FeCoAl4 (space group P4/mmm) by PBEsol → density 4.92 g/cm³, energy above competing phases 37 meV/atom, states at Fermi level 0.54 per eV per atom